Calculated properties

CsLiCuAgBr4 [C2, no. 5]
functional: LDA
remark: doubtful: it includes the strain energy of another functional's geometry
energy of mixing ΔE_mix (reference states: CsLiCu2Br4 and CsLiAg2Br4, both in space group I222): 1.209 meV/atom